Sc2FeZn3 in R-3m was studied in r2SCAN, where its real part of the dielectric function at 633 nm equals -5.3 and its ε″(633 nm) equals 16.
Within r²SCAN+rVV10, K2HfBr4Cl2 in C2/m is found to have an E(VB) − E(VB−1) of 0.13 eV.
Tl2ThBr4Cl2 in C2/m was studied in r²SCAN+rVV10, where its mean atoms-in-molecules (AIM) charge on Tl equals 0.75 e, its mean atoms-in-molecules (AIM) charge on Th equals 2.49 e, its mean atoms-in-molecules (AIM) charge on Br equals -0.65 e and its mean atoms-in-molecules (AIM) charge on Cl equals -0.70 e.
Within r²SCAN+U, TlMnP3O9 in Pnma is found to have a net magnetic moment μ of 0.0 μB/atom.